Task: estimate the harmonic transition-state theory on RPBE//rev-vdW-DF2 result for N₂O* dissociation to N₂* + O* on CO/Ru(0001) with 9.8 CO species/nm² (surface cell area 1.02 nm²).
Answer: log10 of the backward rate constant in s⁻¹ (300 °C, per site at unit coverages) -15.4 and log10 of the reaction probability per collision from the gas (300 °C, if the layer doesn't block it) -12.8

Q: What does harmonic transition-state theory on r²SCAN+rVV10//rev-vdW-DF2 give for the decomposition of surface-bound MoO(OH)I₂ to surface-bound MoO₂I₂ and hydrogen adatom on Mo(111) (remark: the same calculation in rev-vdW-DF2 missed its lab check on barriers; a bond is so stretched that an adsorbate may be little more than its pieces)?
A: The log10 of the backward rate constant in s⁻¹ (300 °C, per site at unit coverages) is -4.2.